{"formula": "K3DyV2O8", "sg": "P-3m1", "xc": "DFT (r2SCAN)", "effective mass of conduction electrons within the a–b plane [mₑ]": 1.4, "electron effective mass along the c axis [mₑ]": 3.6}
{"formula": "BiPd2Y", "sg": "Fm-3m, #225", "xc": "DFT (r2SCAN)", "interband ε_2 at 3 eV": 7.4, "interband ε_2 at 5 eV": 11}
{"formula": "Au2NiSc3", "sg": "P4/mmm, #123", "xc": "DFT (r2SCAN)", "B_0 [GPa]": 116}
{"formula": "NiLa2Si3", "sg": "Fmmm, #69", "xc": "DFT (r2SCAN)", "mean interband ε″ (800–2500 nm)": 20}
{"formula": "Au2Se3O10", "sg": "Cmc21, #36", "xc": "r²SCAN+rVV10", "average Bader volume per Au atom [Å3]": 16.8, "average Bader volume per Se atom [Å3]": 13.0, "average Bader volume per O atom [Å3]": 14.2}
{"formula": "Sc4IrCu2Al", "sg": "R-3m", "xc": "DFT (r2SCAN)", "Re(ε) at 633 nm": 0.85, "optical dielectric constant (imaginary part, 633 nm)": 16}
{"formula": "Al2CuPt2CoTi2", "sg": "P-4m2, #115", "xc": "DFT (r2SCAN)", "Drude plasma frequency [eV]": 1.63, "RMS Fermi velocity [×10⁵ m/s]": 2.49, "electrical resistivity times electron MFP [×10⁻¹⁶ Ω m²]": 48.9, "ω_p,min [eV]": 1.60, "maximum plasma frequency [eV]": 1.64, "ρ_0λ along the best axis [×10⁻¹⁶ Ω m²]": 48.6}
{"formula": "Sr2InIrO6", "sg": "C2/m", "xc": "r²SCAN shifted to the HSE06 gap", "theoretical E_onset − E_g [eV]": 0.03, "energy at which direct absorption first reaches 10 per micrometre [eV]": 1.57, "α_direct at λ = 589 nm [per μm]": 7.6, "limiting efficiency of a 0.5-micrometre-thick solar cell based on the direct absorption spectrum [%]": 30.4}
{"formula": "Na3In3RuO8", "sg": "R-3m", "xc": "DFT (r2SCAN)", "average Bader volume per Na atom [Å3]": 8.2, "average Bader volume per In atom [Å3]": 12.2, "average Bader volume per Ru atom [Å3]": 11.0, "average Bader volume per O atom [Å3]": 15.0}
{"formula": "Y4PtTe2S", "sg": "P2/m", "xc": "r²SCAN+rVV10", "elastic stiffness constant C46 [GPa]": 16.0}
{"formula": "YSeF", "sg": "P63/mmc, #194", "xc": "hybrid DFT (HSE06)", "theoretical smallest valence-to-conduction band separation at the same k-point [eV]": 3.59, "theoretical energy gap including spin-orbit interaction [eV]": 2.55, "theoretical minimum direct band gap with spin-orbit coupling [eV]": 3.49}
{"formula": "AuRbCsSb", "sg": "P21/m, #11", "xc": "hybrid DFT (HSE06)", "theoretical smallest valence-to-conduction band separation at the same k-point [eV]": 1.50, "theoretical energy gap including spin-orbit interaction [eV]": 1.44, "theoretical minimum direct band gap with spin-orbit coupling [eV]": 1.45}
{"formula": "InRh2Mg2Sc5", "sg": "P4/mbm, #127", "xc": "DFT (r2SCAN)", "bandwidth of hyperbolic dispersion [eV]": 0.00, "mean interband ε″ (800–2500 nm)": 37}
{"formula": "Pd12ZrMg3", "sg": "P4/mmm, #123", "xc": "DFT (r2SCAN)", "abs. cross section per particle volume (small sphere in water, 400–700 nm) [μm²/μm³]": 15, "abs. cross section per particle volume (small sphere in water, 700–1350 nm) [μm²/μm³]": 6.4}
{"formula": "V2Pt9Al", "sg": "P4/mmm", "xc": "DFT (r2SCAN)", "highest spin moment in any atom-centred sphere [μB]": 1.42}
{"formula": "Bi4In15Mg", "sg": "P4/mmm, #123", "xc": "r²SCAN+rVV10", "interband ε_2 at 3 eV": 9.5, "interband ε_2 at 5 eV": 2.1}